Relaxed structures from a DFT study of Li on Ga's site next to Ti on Ga's site in Ga2O3 (C2/m)

They can include metastable forms and reference structures, such as a clean host or a free molecule. Learned potentials proposed many of the starting structures, and made any amorphous part.

A periodic cell (Ga66LiO102Ti, charge +1, net moment 2 μB), relaxed in HSE06:
170
Lattice="-3.3664 -4.563 -11.2802 -1.3865 -12.168 5.6401 -10.8923 6.084 -5.6401" pbc="T T T"
Ga -13.561 1.52 -15.258
O -13.097 -4.562 -13.489
O -13.091 -1.518 -13.488
O -13.092 1.531 -13.487
Ga -10.21 -0.005 -12.952
Ga -10.203 -3.043 -12.948
O -9.222 -1.52 -12.654
O -9.228 -4.564 -12.617
Ga -13.45 -6.078 -12.351
Ga -13.432 -3.037 -12.333
Ga -13.423 0.006 -12.327
O -11.55 -6.109 -11.668
O -5.421 -4.565 -11.63
O -11.544 -3.05 -11.641
O -11.545 0 -11.646
O -13.602 -7.611 -10.892
O -7.472 -6.086 -10.903
O -13.589 -4.582 -10.911
O -7.474 -3.046 -10.909
O -13.588 -1.532 -10.912
Ga -11.702 -10.659 -10.278
Ga -11.713 -4.537 -10.259
Ga -5.572 -6.087 -10.231
Ga -5.588 -3.049 -10.227
Ga -11.708 -1.506 -10.233
Ga -11.717 1.535 -10.223
Ti -11.737 -7.528 -10.133
O -9.808 -7.601 -9.871
O -3.655 -6.083 -9.911
O -9.801 -1.523 -9.91
O -9.794 1.522 -9.928
O -9.822 -4.569 -9.844
Ga -8.789 -9.133 -9.624
Ga -8.794 -6.071 -9.604
Ga -8.816 -3.04 -9.618
Ga -8.813 -0.001 -9.626
O -12.056 -12.147 -9.089
O -12.007 -9.069 -9.052
O -5.911 -7.608 -9.07
O -12.007 -6.126 -9.124
O -5.926 -4.574 -9.067
O -12.035 -3.052 -9.068
O -5.911 -1.524 -9.074
O -12.045 0.008 -9.071
O -12.007 3.075 -9.085
O -8.357 -12.161 -7.85
O -8.361 -0.003 -7.851
O -8.39 -9.104 -7.839
O -8.399 -6.087 -7.82
O -8.38 -3.059 -7.836
Ga -5.447 -10.65 -7.299
Ga -5.414 -7.61 -7.305
Ga -5.43 -4.57 -7.304
Ga -11.65 -3.009 -7.291
Ga -5.447 -1.515 -7.297
Ga -11.59 0.011 -7.293
Ga -11.591 3.052 -7.301
Ga -11.632 -9.155 -7.248
Li -11.753 -6.076 -7.23
O -4.463 -12.173 -7.01
O -10.608 -10.648 -7.02
O -4.445 -9.137 -7.011
O -4.44 -6.086 -7.012
O -4.469 -3.043 -7.016
O -10.613 -1.52 -7.009
O -10.603 1.53 -7.011
O -10.593 4.565 -7.009
O -10.612 -7.613 -6.866
O -10.614 -4.546 -6.894
Ga -8.692 -13.685 -6.69
Ga -8.686 -10.649 -6.685
Ga -2.572 -3.037 -6.677
Ga -8.693 -1.519 -6.686
Ga -8.69 1.522 -6.697
Ga -8.607 -7.605 -6.642
Ga -8.614 -4.561 -6.648
O -6.804 -13.692 -6.009
O -6.796 -10.646 -6.011
O -12.965 -9.135 -5.999
O -6.757 -7.608 -6.004
O -6.765 -4.568 -5.998
O -6.799 -1.52 -6.009
O -6.805 1.525 -6.013
O -13.038 -6.083 -5.912
O -8.853 -12.166 -5.281
O -8.821 -9.131 -5.276
O -8.8 -6.084 -5.276
O -2.709 -4.569 -5.271
O -8.827 -3.041 -5.271
O -2.756 -1.562 -5.267
O -8.853 -0.001 -5.282
O -8.848 3.049 -5.286
Ga -6.965 -12.173 -4.596
Ga -6.935 -9.141 -4.583
Ga -13.14 -7.556 -4.622
Ga -6.923 -6.084 -4.569
Ga -6.948 -3.035 -4.584
Ga -6.968 0.003 -4.602
Ga -6.973 3.043 -4.597
O -11.132 -7.615 -4.482
O -11.136 -4.553 -4.469
O -5.058 -15.223 -4.279
O -5.051 -12.166 -4.282
O -5.029 -9.13 -4.275
O -5.025 -6.089 -4.262
O -5.053 -3.05 -4.252
O -11.182 -1.515 -4.273
O -5.065 0.005 -4.256
O -11.181 1.527 -4.268
Ga -4.098 -13.695 -3.974
Ga -4.053 -10.654 -3.976
Ga -10.182 -9.138 -4
Ga -4.04 -7.612 -3.975
Ga -10.189 -6.082 -4.038
Ga -4.048 -4.562 -3.974
Ga -10.191 -3.03 -3.996
Ga -4.079 -1.519 -3.973
Ga -10.195 0.006 -3.985
Ga -10.189 3.046 -3.983
O -7.293 -10.654 -3.434
O -7.285 -7.61 -3.441
O -7.291 -4.563 -3.429
O -7.299 -1.518 -3.435
O -7.308 1.523 -3.437
O -9.79 -6.088 -2.252
O -3.603 -13.7 -2.214
O -3.598 -10.642 -2.207
O -9.755 -9.116 -2.226
O -3.593 -7.61 -2.199
O -3.59 -4.561 -2.199
O -9.762 -3.053 -2.214
O -3.616 -1.517 -2.197
O -3.617 1.524 -2.202
Ga -6.831 -10.656 -1.657
Ga -6.833 -7.604 -1.667
Ga -6.833 -4.566 -1.656
Ga -6.825 -1.526 -1.672
O -5.837 -12.17 -1.367
O -5.86 -9.125 -1.374
O -5.845 -6.085 -1.366
O -11.98 -4.556 -1.367
O -5.852 -3.046 -1.341
Ga -10.078 -7.606 -1.061
Ga -10.075 -4.574 -1.06
Ga -3.907 -12.169 -1.046
Ga -3.958 -9.131 -1.037
Ga -3.928 -6.088 -1.047
Ga -3.931 -3.042 -1.046
Ga -3.939 0.004 -1.046
O -2.069 -9.112 -0.363
O -8.194 -7.591 -0.387
O -2.044 -6.078 -0.359
O -8.192 -4.573 -0.374
O -2.044 -3.034 -0.364
O -4.145 -10.599 0.374
O -4.105 -7.591 0.372
O -10.228 -6.065 0.364
O -4.095 -4.555 0.367
Ga -2.245 -10.685 1.014
Ga -2.199 -4.565 1.046
Ga -2.213 -7.611 1.053
O -6.459 -9.109 1.374
O -6.441 -6.068 1.372
Ga -5.473 -10.634 1.664
Ga -5.454 -7.599 1.656
O -2.503 -9.15 2.194
O -2.545 -6.083 2.208
O -2.509 -12.164 2.251
Ga -2.08 -12.163 4.017
Ga -2.09 -9.13 3.977

A periodic cell (Ga66LiO102Ti, net moment 1 μB), relaxed in HSE06:
170
Lattice="-3.3664 -4.563 -11.2802 -1.3865 -12.168 5.6401 -10.8923 6.084 -5.6401" pbc="T T T"
Ga -13.561 1.52 -15.259
O -13.104 -4.566 -13.481
O -13.111 -1.515 -13.485
O -13.103 1.526 -13.484
Ga -10.206 -3.038 -12.94
Ga -10.203 -0.001 -12.946
O -9.216 -4.555 -12.639
O -9.217 -1.518 -12.646
Ga -13.44 -6.095 -12.342
Ga -13.426 -3.04 -12.33
Ga -13.441 0.009 -12.327
O -11.545 -6.075 -11.663
O -5.417 -4.568 -11.632
O -11.549 -3.035 -11.644
O -11.55 -0.001 -11.65
O -13.596 -7.597 -10.914
O -7.47 -6.091 -10.905
O -13.592 -4.559 -10.893
O -7.461 -3.042 -10.915
O -13.593 -1.532 -10.904
Ga -11.717 -7.619 -10.261
Ga -11.702 -1.509 -10.257
Ga -11.714 -10.652 -10.24
Ga -5.572 -6.088 -10.231
Ga -5.572 -3.045 -10.228
Ga -11.717 1.532 -10.231
Ti -11.718 -4.62 -10.098
O -3.654 -6.084 -9.915
O -9.784 -4.566 -9.913
O -9.799 -1.532 -9.907
O -9.796 1.516 -9.923
O -9.821 -7.603 -9.842
Ga -8.81 -9.128 -9.617
Ga -8.792 -6.098 -9.594
Ga -8.781 -3.033 -9.608
Ga -8.814 -0.004 -9.62
O -12.059 -12.163 -9.078
O -12.042 -9.113 -9.075
O -5.896 -7.613 -9.074
O -12.018 -6.048 -9.134
O -5.915 -4.571 -9.074
O -12.015 -3.078 -9.055
O -5.902 -1.52 -9.077
O -12.041 -0.005 -9.081
O -12.015 3.064 -9.088
O -8.299 -3.03 -7.851
O -8.361 -12.16 -7.845
O -8.371 -9.116 -7.837
O -8.319 -6.109 -7.836
O -8.351 0.003 -7.849
Ga -5.446 -10.654 -7.301
Ga -11.655 -9.146 -7.298
Ga -5.421 -7.612 -7.304
Ga -5.477 -4.569 -7.295
Ga -5.442 -1.514 -7.298
Ga -11.591 -0.013 -7.301
Ga -11.591 3.042 -7.306
Li -11.657 -6.006 -7.21
Ga -11.535 -3.098 -7.226
O -4.458 -12.175 -7.011
O -10.616 -10.638 -7.016
O -4.447 -9.138 -7.007
O -4.462 -6.079 -7.008
O -10.546 -4.56 -7.003
O -4.483 -3.053 -7.012
O -10.594 -1.522 -7.02
O -10.607 1.517 -7.017
O -10.594 4.558 -7.017
O -10.601 -7.624 -6.913
Ga -8.686 -13.686 -6.69
Ga -8.694 -10.646 -6.682
Ga -8.603 -7.601 -6.653
Ga -8.728 -4.562 -6.696
Ga -2.578 -3.038 -6.679
Ga -8.682 -1.522 -6.687
Ga -8.692 1.52 -6.693
O -6.799 -13.69 -6.009
O -6.793 -10.653 -6.008
O -12.963 -9.14 -6.008
O -6.757 -7.62 -5.997
O -6.814 -4.567 -5.998
O -6.79 -1.506 -6.004
O -6.797 1.529 -6.011
O -13.02 -6.085 -5.91
O -8.854 -12.167 -5.276
O -8.826 -9.138 -5.272
O -8.818 -6.111 -5.269
O -2.715 -4.575 -5.269
O -8.838 -3.016 -5.262
O -2.756 -1.57 -5.27
O -8.849 0.009 -5.278
O -8.849 3.044 -5.284
Ga -6.959 -12.173 -4.598
Ga -6.945 -9.135 -4.581
Ga -13.134 -7.559 -4.625
Ga -6.952 -6.076 -4.581
Ga -6.969 -3.041 -4.597
Ga -6.96 0.004 -4.599
Ga -6.964 3.042 -4.597
O -11.144 -7.617 -4.453
O -5.046 -15.215 -4.27
O -5.043 -12.175 -4.284
O -5.038 -9.124 -4.276
O -5.042 -6.084 -4.266
O -5.064 -3.05 -4.253
O -11.182 -1.52 -4.267
O -5.054 0.008 -4.259
O -11.178 1.52 -4.269
O -11.188 -4.561 -4.247
Ga -4.058 -13.694 -3.98
Ga -4.078 -10.652 -3.974
Ga -10.191 -9.136 -3.997
Ga -4.054 -7.603 -3.975
Ga -10.2 -6.08 -4.024
Ga -4.06 -4.561 -3.976
Ga -10.196 -3.044 -3.985
Ga -4.08 -1.523 -3.975
Ga -10.192 -0.002 -3.982
Ga -10.193 3.042 -3.985
O -7.279 -10.654 -3.43
O -7.284 -7.608 -3.434
O -7.302 -4.561 -3.426
O -7.291 -1.515 -3.435
O -7.303 1.525 -3.434
O -3.606 -13.7 -2.209
O -3.598 -10.639 -2.213
O -9.756 -9.122 -2.222
O -3.598 -7.605 -2.203
O -9.764 -6.099 -2.233
O -3.601 -4.56 -2.2
O -9.734 -3.049 -2.207
O -3.621 -1.523 -2.198
O -3.608 1.525 -2.202
Ga -6.819 -10.654 -1.65
Ga -6.833 -7.605 -1.659
Ga -6.833 -4.561 -1.659
Ga -6.827 -1.514 -1.669
O -5.827 -12.17 -1.367
O -5.848 -9.121 -1.371
O -5.849 -6.081 -1.366
O -11.989 -4.562 -1.346
O -5.859 -3.04 -1.335
Ga -10.074 -7.606 -1.054
Ga -10.08 -4.575 -1.066
Ga -3.886 -12.166 -1.045
Ga -3.931 -9.13 -1.037
Ga -3.932 -6.087 -1.043
Ga -3.936 -3.042 -1.039
Ga -3.934 0.003 -1.048
O -2.047 -9.112 -0.36
O -8.188 -7.599 -0.372
O -2.044 -6.078 -0.364
O -8.187 -4.566 -0.367
O -2.043 -3.04 -0.367
O -4.13 -10.601 0.368
O -4.1 -7.59 0.367
O -10.234 -6.078 0.361
O -4.1 -4.556 0.373
Ga -2.217 -10.688 1.026
Ga -2.206 -7.622 1.047
Ga -2.2 -4.571 1.043
O -6.446 -9.114 1.38
O -6.437 -6.08 1.372
Ga -5.452 -10.636 1.661
Ga -5.444 -7.602 1.657
O -2.541 -9.14 2.201
O -2.539 -6.088 2.205
O -2.556 -12.178 2.254
Ga -2.081 -12.17 4.006
Ga -2.087 -9.132 3.972

A periodic cell (Ga66LiO102Ti, charge -1), relaxed in HSE06:
170
Lattice="-3.3664 -4.563 -11.2802 -1.3865 -12.168 5.6401 -10.8923 6.084 -5.6401" pbc="T T T"
Ga -13.548 1.52 -15.26
O -13.11 -4.563 -13.487
O -13.102 -1.526 -13.484
O -13.106 1.515 -13.482
Ga -10.214 -3.042 -12.938
Ga -10.205 0.006 -12.938
O -9.217 -4.561 -12.654
O -9.229 -1.524 -12.642
Ga -13.446 -6.088 -12.331
Ga -13.466 -3.042 -12.328
Ga -13.449 -0.007 -12.325
O -11.552 -6.084 -11.655
O -5.404 -4.562 -11.648
O -11.564 -3.044 -11.647
O -11.557 -0.01 -11.643
O -13.597 -7.607 -10.923
O -7.456 -6.079 -10.931
O -13.619 -4.561 -10.92
O -7.464 -3.055 -10.907
O -13.613 -1.527 -10.915
Ga -11.709 -10.65 -10.232
Ga -11.707 -7.614 -10.228
Ga -5.561 -6.082 -10.229
Ga -11.732 -4.563 -10.248
Ga -5.557 -3.034 -10.242
Ga -11.721 -1.522 -10.239
Ga -11.711 1.52 -10.236
O -9.789 -7.618 -9.914
O -3.646 -6.081 -9.914
O -9.817 -4.559 -9.939
O -9.807 -1.528 -9.899
O -9.813 1.507 -9.893
Ga -8.83 -6.087 -9.684
Ga -8.788 -9.144 -9.579
Ga -8.818 -3.047 -9.631
Ga -8.807 -0.004 -9.623
O -12.059 -12.172 -9.073
O -12.063 -9.136 -9.085
O -5.902 -7.589 -9.068
O -12.062 -6.074 -9.094
O -5.879 -4.552 -9.083
O -12.053 -3.046 -9.077
O -5.9 -1.527 -9.069
O -12.061 -0.005 -9.077
O -12.049 3.043 -9.073
O -8.225 -9.228 -7.891
O -8.306 -5.9 -7.935
O -8.358 -12.183 -7.832
O -8.397 -3.063 -7.831
O -8.363 -0.011 -7.839
Ga -5.452 -13.69 -7.298
Ga -5.468 -10.648 -7.301
Ga -11.563 -9.101 -7.303
Ga -5.511 -7.608 -7.265
Ga -11.608 -6.128 -7.311
Ga -5.41 -4.558 -7.311
Ga -11.608 -3.045 -7.304
Ga -5.439 -1.518 -7.299
Ga -11.598 -0.004 -7.305
Ga -11.587 3.039 -7.3
O -4.462 -12.171 -7.019
O -10.61 -10.648 -7.016
O -4.479 -9.124 -7.023
O -10.625 -7.596 -7.045
O -4.462 -6.093 -7.018
O -10.606 -4.575 -7.02
O -4.44 -3.032 -7.01
O -10.612 -1.529 -7.015
O -10.609 1.513 -7.007
O -10.602 4.56 -7.006
Ga -8.695 -13.677 -6.672
Ga -8.677 -10.593 -6.698
Li -8.694 -7.73 -6.704
Ti -8.68 -4.671 -6.727
Ga -2.527 -3.042 -6.683
Ga -8.7 -1.515 -6.662
Ga -8.691 1.52 -6.689
O -6.789 -13.709 -5.999
O -6.772 -10.69 -5.987
O -12.934 -9.135 -5.999
O -12.943 -6.068 -5.997
O -6.779 -4.524 -6.039
O -6.793 -1.517 -6.012
O -6.795 1.517 -6.003
O -6.743 -7.581 -5.914
O -8.848 -12.214 -5.263
O -2.711 -4.565 -5.275
O -8.844 -3.004 -5.274
O -2.699 -1.517 -5.274
O -8.853 0.004 -5.272
O -8.852 3.035 -5.272
O -8.831 -9.262 -5.225
O -8.838 -5.893 -5.225
Ga -6.96 -12.158 -4.592
Ga -6.995 -9.105 -4.623
Ga -13.078 -7.61 -4.598
Ga -6.963 -6.125 -4.599
Ga -6.951 -3.04 -4.595
Ga -6.954 0.004 -4.598
Ga -6.963 3.044 -4.592
O -5.027 -15.21 -4.268
O -5.036 -12.181 -4.261
O -11.165 -7.609 -4.266
O -5.039 -6.074 -4.251
O -11.195 -4.555 -4.27
O -5.033 -3.031 -4.278
O -11.18 -1.525 -4.28
O -5.04 0.005 -4.265
O -11.187 1.524 -4.275
O -5.057 -9.128 -4.246
Ga -4.039 -13.69 -3.976
Ga -4.074 -10.646 -3.976
Ga -10.174 -9.144 -3.999
Ga -4.073 -7.607 -3.98
Ga -10.194 -6.077 -3.988
Ga -4.055 -4.558 -3.978
Ga -10.19 -3.043 -3.986
Ga -4.044 -1.514 -3.983
Ga -10.207 0.001 -3.98
Ga -10.198 3.04 -3.977
O -7.266 -10.657 -3.42
O -7.34 -7.604 -3.406
O -7.247 -4.557 -3.443
O -7.287 -1.515 -3.441
O -7.296 1.519 -3.435
O -3.58 -13.685 -2.201
O -3.602 -10.644 -2.199
O -9.757 -9.134 -2.202
O -3.599 -7.605 -2.202
O -9.747 -6.083 -2.206
O -3.591 -4.557 -2.205
O -9.734 -3.044 -2.211
O -3.593 -1.518 -2.207
O -3.603 1.525 -2.197
Ga -6.828 -10.646 -1.656
Ga -6.84 -7.604 -1.652
Ga -6.824 -4.561 -1.663
Ga -6.838 -1.519 -1.666
O -5.84 -12.168 -1.353
O -5.844 -6.085 -1.37
O -11.985 -4.563 -1.372
O -5.843 -3.033 -1.37
O -5.851 -9.122 -1.349
Ga -10.073 -7.609 -1.056
Ga -3.929 0.003 -1.05
Ga -3.929 -12.165 -1.039
Ga -3.941 -9.121 -1.041
Ga -3.933 -6.08 -1.041
Ga -10.067 -4.565 -1.05
Ga -3.927 -3.043 -1.045
O -2.046 -9.127 -0.364
O -8.19 -7.611 -0.361
O -2.046 -6.088 -0.369
O -8.179 -4.561 -0.377
O -2.038 -3.036 -0.361
O -4.1 -10.64 0.374
O -4.098 -7.605 0.373
O -10.232 -6.087 0.358
O -4.093 -4.558 0.357
Ga -2.205 -7.607 1.045
Ga -2.211 -10.649 1.052
Ga -2.217 -4.556 1.062
O -6.438 -6.089 1.346
O -6.437 -9.121 1.378
Ga -5.446 -10.637 1.668
Ga -5.445 -7.596 1.677
O -2.537 -12.174 2.207
O -2.544 -9.127 2.207
O -2.509 -6.095 2.193
Ga -2.077 -12.17 3.981

A periodic cell (Ga66LiO102Ti, charge +1, net moment 2 μB), relaxed in DD-r2SCAN (26.5% exact exchange):
170
Lattice="-3.3153 -4.5262 -11.2031 -1.3831 -12.0698 5.6015 -10.7797 6.0349 -5.6015" pbc="T T T"
Ga -13.399 1.507 -15.152
O -12.942 -4.525 -13.398
O -12.935 -1.506 -13.395
O -12.931 1.521 -13.394
Ga -10.088 -3.022 -12.861
Ga -10.093 -0.01 -12.862
O -9.109 -1.511 -12.568
O -9.116 -4.53 -12.533
Ga -13.304 -6.028 -12.269
Ga -13.282 -3.013 -12.249
Ga -13.272 0.007 -12.242
O -11.416 -6.058 -11.587
O -11.411 -3.026 -11.56
O -11.411 0 -11.562
O -5.347 -4.529 -11.544
O -13.464 -7.551 -10.826
O -7.385 -6.039 -10.832
O -13.446 -4.544 -10.845
O -7.387 -3.022 -10.837
O -13.444 -1.518 -10.844
Ga -11.574 -10.578 -10.207
Ga -5.502 -6.039 -10.16
Ga -11.587 -4.499 -10.192
Ga -5.519 -3.025 -10.157
Ga -11.581 -1.492 -10.168
Ti -11.611 -7.47 -10.076
Ga -11.589 1.523 -10.149
O -9.686 1.51 -9.854
O -9.696 -7.542 -9.791
O -3.605 -6.034 -9.836
O -9.715 -4.532 -9.768
O -9.693 -1.51 -9.839
Ga -8.68 -9.063 -9.556
Ga -8.71 -3.014 -9.552
Ga -8.708 0 -9.558
Ga -8.686 -6.021 -9.538
O -11.896 -6.07 -9.07
O -11.932 -12.053 -9.024
O -11.894 -9.009 -8.998
O -5.847 -7.546 -9.006
O -5.864 -4.537 -9.003
O -11.921 -3.023 -9.015
O -5.848 -1.512 -9.01
O -11.923 0.006 -9.008
O -11.895 3.046 -9.018
O -8.258 -12.063 -7.795
O -8.285 -9.031 -7.785
O -8.285 -6.039 -7.769
O -8.276 -3.037 -7.783
O -8.26 -0.006 -7.796
Ga -5.352 -7.548 -7.255
Ga -5.368 -4.533 -7.255
Ga -11.548 -2.976 -7.253
Ga -11.473 3.026 -7.25
Ga -5.391 -10.563 -7.249
Ga -11.53 -9.095 -7.213
Li -11.663 -6.025 -7.21
Ga -5.387 -1.503 -7.247
Ga -11.472 0.011 -7.243
O -4.41 -12.074 -6.965
O -10.496 -10.562 -6.976
O -4.39 -9.064 -6.966
O -4.381 -6.036 -6.967
O -4.411 -3.018 -6.97
O -10.501 -1.512 -6.966
O -10.487 1.517 -6.965
O -10.48 4.528 -6.96
O -10.5 -7.548 -6.887
O -10.501 -4.515 -6.906
Ga -8.596 -13.576 -6.643
Ga -8.593 -10.562 -6.637
Ga -8.502 -7.542 -6.599
Ga -8.512 -4.527 -6.604
Ga -2.532 -3.01 -6.627
Ga -8.599 -1.51 -6.64
Ga -8.592 1.508 -6.65
O -6.728 -13.582 -5.962
O -6.721 -10.557 -5.964
O -12.825 -9.061 -5.952
O -6.675 -7.545 -5.957
O -6.685 -4.534 -5.951
O -6.722 -1.513 -5.963
O -6.725 1.508 -5.967
O -12.891 -6.035 -5.866
O -8.763 -0.005 -5.251
O -8.756 3.022 -5.251
O -8.764 -12.066 -5.248
O -8.74 -9.048 -5.247
O -8.722 -6.037 -5.25
O -2.675 -4.532 -5.239
O -8.745 -3.026 -5.243
O -2.717 -1.548 -5.235
Ga -6.894 -12.074 -4.564
Ga -6.865 -9.067 -4.551
Ga -12.995 -7.496 -4.58
Ga -6.876 -3.013 -4.555
Ga -6.893 0.001 -4.572
Ga -6.898 3.015 -4.566
Ga -6.853 -6.037 -4.538
O -11.032 -7.553 -4.41
O -11.035 -4.519 -4.4
O -5.006 -15.102 -4.243
O -4.999 -12.066 -4.249
O -4.977 -9.057 -4.241
O -4.972 -6.041 -4.228
O -4.998 -3.026 -4.219
O -11.071 -1.504 -4.24
O -5.009 0.001 -4.224
O -11.069 1.514 -4.235
Ga -10.08 -9.058 -3.965
Ga -10.091 -6.035 -4.001
Ga -10.089 -3.012 -3.964
Ga -10.087 0.004 -3.958
Ga -10.08 3.02 -3.955
Ga -4.05 -13.585 -3.945
Ga -4.001 -10.568 -3.949
Ga -3.989 -7.552 -3.947
Ga -3.996 -4.526 -3.946
Ga -4.022 -1.508 -3.945
O -7.229 -10.568 -3.409
O -7.221 -7.549 -3.417
O -7.225 -4.528 -3.407
O -7.233 -1.509 -3.414
O -7.239 1.507 -3.414
O -3.553 -13.59 -2.199
O -3.548 -10.557 -2.192
O -9.645 -9.047 -2.206
O -3.543 -7.552 -2.184
O -9.675 -6.04 -2.229
O -3.544 -4.526 -2.184
O -9.655 -3.026 -2.197
O -3.57 -1.507 -2.181
O -3.571 1.511 -2.186
Ga -6.771 -7.545 -1.656
Ga -6.76 -1.515 -1.664
Ga -6.767 -10.572 -1.646
Ga -6.769 -4.531 -1.647
O -5.774 -12.073 -1.361
O -5.799 -9.052 -1.369
O -5.785 -6.038 -1.361
O -11.865 -4.521 -1.357
O -5.792 -3.024 -1.334
Ga -9.978 -7.546 -1.052
Ga -9.978 -4.539 -1.055
Ga -3.861 -12.071 -1.034
Ga -3.916 -9.06 -1.026
Ga -3.887 -6.042 -1.04
Ga -3.889 -3.019 -1.038
Ga -3.897 0.002 -1.038
O -2.043 -9.041 -0.354
O -8.11 -7.534 -0.377
O -2.02 -6.03 -0.352
O -8.11 -4.535 -0.368
O -2.021 -3.011 -0.355
O -4.103 -10.518 0.367
O -4.068 -7.531 0.365
O -10.134 -6.019 0.36
O -4.058 -4.52 0.36
Ga -2.215 -10.6 1.016
Ga -2.195 -7.55 1.048
Ga -2.181 -4.528 1.038
O -6.398 -9.039 1.368
O -6.382 -6.021 1.366
Ga -5.399 -7.541 1.646
Ga -5.414 -10.552 1.653
O -2.515 -12.066 2.24
O -2.501 -9.073 2.181
O -2.535 -6.033 2.194
Ga -2.084 -9.058 3.949
Ga -2.074 -12.067 3.989

A periodic cell (Ga66LiO102Ti, net moment 1 μB), relaxed in DD-r2SCAN (26.5% exact exchange):
170
Lattice="-3.3153 -4.5262 -11.2031 -1.3831 -12.0698 5.6015 -10.7797 6.0349 -5.6015" pbc="T T T"
Ga -13.399 1.508 -15.154
O -12.948 -4.529 -13.389
O -12.954 -1.503 -13.393
O -12.943 1.515 -13.392
Ga -10.09 -3.014 -12.852
Ga -10.088 -0.002 -12.857
O -9.104 -4.519 -12.555
O -9.105 -1.506 -12.561
Ga -13.291 -6.046 -12.259
Ga -13.277 -3.015 -12.246
Ga -13.289 0.009 -12.242
O -11.412 -6.027 -11.58
O -11.416 -3.012 -11.56
O -11.416 -0.001 -11.565
O -5.342 -4.532 -11.549
O -13.452 -7.537 -10.847
O -7.381 -6.043 -10.834
O -13.451 -4.523 -10.825
O -7.372 -3.017 -10.845
O -13.448 -1.519 -10.834
Ga -11.586 -10.57 -10.175
Ga -11.59 -7.56 -10.192
Ga -5.501 -6.039 -10.162
Ga -5.501 -3.021 -10.159
Ga -11.575 -1.495 -10.184
Ga -11.589 1.52 -10.159
Ti -11.591 -4.583 -10.032
O -9.688 1.505 -9.851
O -9.713 -7.543 -9.766
O -3.603 -6.035 -9.842
O -9.67 -4.529 -9.843
O -9.689 -1.52 -9.835
Ga -8.703 -9.056 -9.552
Ga -8.708 -0.003 -9.553
Ga -8.684 -6.05 -9.528
Ga -8.673 -3.007 -9.54
O -11.904 -6.008 -9.071
O -11.935 -12.067 -9.016
O -11.926 -9.045 -9.021
O -5.832 -7.552 -9.011
O -5.85 -4.534 -9.013
O -11.898 -3.045 -8.991
O -5.838 -1.508 -9.014
O -11.919 -0.004 -9.017
O -11.9 3.037 -9.024
O -8.261 -12.061 -7.791
O -8.266 -9.042 -7.784
O -8.21 -6.059 -7.783
O -8.197 -3.007 -7.795
O -8.249 0.002 -7.795
Ga -5.388 -10.567 -7.251
Ga -11.549 -9.079 -7.259
Ga -5.358 -7.55 -7.255
Ga -11.472 -0.013 -7.25
Ga -11.473 3.016 -7.257
Li -11.55 -5.95 -7.176
Ga -5.417 -4.532 -7.247
Ga -11.42 -3.074 -7.179
Ga -5.381 -1.502 -7.249
O -4.403 -12.076 -6.966
O -10.503 -10.549 -6.973
O -4.39 -9.065 -6.963
O -4.403 -6.029 -6.963
O -10.432 -4.524 -6.964
O -4.426 -3.029 -6.967
O -10.479 -1.512 -6.973
O -10.491 1.504 -6.971
O -10.481 4.521 -6.969
O -10.485 -7.558 -6.919
Ga -8.59 -13.576 -6.643
Ga -8.6 -10.558 -6.636
Ga -8.499 -7.538 -6.61
Ga -8.629 -4.528 -6.649
Ga -2.54 -3.012 -6.63
Ga -8.586 -1.511 -6.64
Ga -8.594 1.507 -6.645
O -6.721 -13.578 -5.964
O -6.718 -10.564 -5.962
O -12.823 -9.065 -5.962
O -6.675 -7.558 -5.952
O -6.735 -4.532 -5.952
O -6.711 -1.495 -5.959
O -6.717 1.514 -5.965
O -12.877 -6.037 -5.868
O -8.757 3.018 -5.25
O -8.764 -12.067 -5.243
O -8.742 -9.057 -5.243
O -8.732 -6.067 -5.24
O -2.681 -4.537 -5.237
O -8.747 -2.994 -5.231
O -2.719 -1.556 -5.238
O -8.756 0.007 -5.245
Ga -6.888 -12.074 -4.567
Ga -6.874 -9.061 -4.55
Ga -12.994 -7.498 -4.588
Ga -6.88 -6.027 -4.55
Ga -6.894 -3.017 -4.567
Ga -6.886 0.003 -4.568
Ga -6.89 3.015 -4.566
O -11.042 -7.555 -4.39
O -4.991 -12.078 -4.253
O -4.991 -15.093 -4.239
O -4.986 -9.05 -4.244
O -4.988 -6.034 -4.234
O -11.076 -4.523 -4.215
O -5.008 -3.025 -4.222
O -11.07 -1.508 -4.235
O -4.998 0.007 -4.227
O -11.066 1.508 -4.236
Ga -4.007 -13.584 -3.954
Ga -10.086 -9.058 -3.965
Ga -10.097 -6.034 -3.994
Ga -10.087 -3.02 -3.958
Ga -10.082 -0.002 -3.954
Ga -10.082 3.018 -3.957
Ga -4.03 -10.566 -3.947
Ga -4.004 -7.541 -3.948
Ga -4.008 -4.524 -3.948
Ga -4.025 -1.51 -3.948
O -7.213 -10.568 -3.406
O -7.217 -7.547 -3.411
O -7.234 -4.524 -3.404
O -7.223 -1.503 -3.411
O -7.235 1.511 -3.41
O -3.559 -13.592 -2.196
O -3.552 -10.553 -2.2
O -9.646 -9.05 -2.204
O -3.552 -7.543 -2.189
O -9.655 -6.048 -2.217
O -3.555 -4.524 -2.185
O -9.628 -3.024 -2.193
O -3.573 -1.512 -2.183
O -3.562 1.513 -2.187
Ga -6.762 -1.502 -1.659
Ga -6.755 -10.569 -1.64
Ga -6.77 -7.544 -1.649
Ga -6.77 -4.525 -1.649
O -5.764 -12.073 -1.362
O -5.788 -9.048 -1.365
O -5.788 -6.033 -1.36
O -11.871 -4.525 -1.342
O -5.798 -3.016 -1.328
Ga -9.98 -4.538 -1.059
Ga -3.842 -12.069 -1.039
Ga -3.889 -9.056 -1.031
Ga -9.974 -7.545 -1.048
Ga -3.89 -6.039 -1.036
Ga -3.894 -3.018 -1.032
Ga -3.892 0.003 -1.04
O -2.024 -9.038 -0.353
O -8.105 -7.539 -0.365
O -2.02 -6.03 -0.358
O -8.105 -4.529 -0.362
O -2.019 -3.016 -0.36
O -4.091 -10.518 0.359
O -4.064 -7.529 0.36
O -10.14 -6.031 0.354
O -4.063 -4.52 0.366
Ga -2.196 -10.601 1.017
Ga -2.188 -7.559 1.04
Ga -2.181 -4.534 1.035
O -6.387 -9.042 1.373
O -6.379 -6.031 1.365
Ga -5.39 -7.541 1.646
Ga -5.395 -10.552 1.65
O -2.549 -12.077 2.238
O -2.53 -9.065 2.186
O -2.527 -6.039 2.19
Ga -2.079 -9.059 3.943
Ga -2.072 -12.072 3.976
